## purple plague (AuAl₂) (Fm3̄m), (110) surface plane, 10.7 Å slab
PBEsol results
remark: doubtful
density of states N(E) averaged over approximately EF ± 0.2 eV: 0.344 states/eV per atom

## L12 Ir₃Sc
PBEsol results
density of states N(E) averaged over approximately EF ± 0.2 eV: 1.011 states/eV per atom
mean Fermi velocity ⟨vF⟩: 4.074 10⁵ m/s

## MnP-type nickel monosilicide (Pnma), (100) surface plane, 10.3 Å slab
PBE results
density of states N(E) averaged over approximately EF ± 0.2 eV: 0.413 states/eV per atom

## NiRuSi₂ (P4/mmm), (110) surface plane, 4.1 Å slab
PBE results
density of states N(E) averaged over approximately EF ± 0.2 eV: 0.449 states/eV per atom

## Ni2PI (Pmn21)
PBE results
density of states N(E) averaged over approximately EF ± 0.2 eV: 0.593 states/eV per atom

## δ′-LiAl3 (Pm-3m), (111) surface, 7.0 Å film
PBE results
remark: doubtful
density of states N(E) averaged over approximately EF ± 0.2 eV: 0.443 states/eV per atom

## HgY (Pm3̄m), (110) surface plane, 13.0 Å slab
PBEsol results
density of states N(E) averaged over approximately EF ± 0.2 eV: 1.048 states/eV per atom

## Ge₃C (P6̄m2), (112̄0) surface plane, 5.4 Å slab
PBEsol results
density of states N(E) averaged over approximately EF ± 0.2 eV: 0.275 states/eV per atom

## RuCo2 (P-3m1), (0001) surface, 6.2 Å film
PBE results
remark: doubtful
density of states N(E) averaged over approximately EF ± 0.2 eV: 1.671 states/eV per atom

## AlNb (Cmmm)
PBEsol results
density of states N(E) averaged over approximately EF ± 0.2 eV: 0.480 states/eV per atom

## hcp Cu (P63/mmc), (0001) surface, 6.2 Å film
optB88-vdW results
remark: doubtful
density of states N(E) averaged over approximately EF ± 0.2 eV: 0.345 states/eV per atom

## CoPd2Ni (Pmm2), (110) surface, 4.3 Å film
PBEsol results
density of states N(E) averaged over approximately EF ± 0.2 eV: 1.261 states/eV per atom
near-EF spin polarization: -71.04 %
largest on-site spin moment: 1.995 μB

## CoCu3 (Cmcm), (001) surface, 5.3 Å film
PBE results
density of states N(E) averaged over approximately EF ± 0.2 eV: 0.851 states/eV per atom
near-EF spin polarization: -60.75 %
largest on-site spin moment: 1.810 μB

## TiSi (Cmmm), (010) surface, 12.6 Å film
r²SCAN+rVV10 results
density of states N(E) averaged over approximately EF ± 0.2 eV: 0.635 states/eV per atom

## T′-phase lanthanum cuprate, (100) surface plane, 8.0 Å slab
PBE results
remark: doubtful
density of states N(E) averaged over approximately EF ± 0.2 eV: 0.399 states/eV per atom

## Ta (Im-3m), (001) surface, 6.6 Å film
PBE results
density of states N(E) averaged over approximately EF ± 0.2 eV: 1.236 states/eV per atom